PBEsol (partly with r²SCAN force constants) + T-matrix and Boltzmann transport gives Ga on C's site in 4H-SiC (P63mc) (4H polytype, hexagonal (h) C site, charge -1, no free-carrier scattering, 1e20 defects/cm³, averaged over directions) (remark: the same calculation in r2SCAN missed its lab check on dopants that give free carriers; the defect's scattering is probably a little low) a lattice thermal conductivity suppression (1 − κL/κL,0) at 300 K of 62 % and an excess thermal resistivity at 300 K of 3.9 m K/kW.